Computed values

According to RPBE, a tetragonal La1 Ru1 Si1(001) slab (P4/nmm) has a RPBE energy barrier for dissociative chemisorption of N2(g) of 0.71 eV, a RPBE transition-state energy for N2 dissociation of 0.71 eV and a DFT-RPBE adsorption energy Ead of molecularly adsorbed N2 of -0.39 eV. At the RPBE level, a tetragonal Ac1 Cu1 Si1(112) slab (I4_1md) (remark: on the Cu side of (112), nearest to Cu and Si) shows a RPBE energy barrier for dissociative chemisorption of N2(g) of 0.99 eV. According to RPBE, the (010) surface of Sr2Ir5B4 (Fmmm) has a RPBE energy barrier for dissociative chemisorption of N2(g) of 1.14 eV, a RPBE energy barrier for N2 dissociation from the molecularly adsorbed state of 2.39 eV, a RPBE transition-state energy for N2 dissociation of 1.14 eV, a DFT-RPBE adsorption energy Ead of molecularly adsorbed N2 of -1.25 eV and a DFT-RPBE energy of side-by-side N2 dissociation products of 0.53 eV. According to RPBE, the (10-11) surface of DyMgCoNi3 (R3m) (remark: on the first side of (10−11), nearest to Co and Ni) has a RPBE energy barrier for dissociative chemisorption of N2(g) of 0.75 eV, a RPBE energy barrier for N2 dissociation from the molecularly adsorbed state of 1.55 eV and a RPBE transition-state energy for N2 dissociation of 0.75 eV.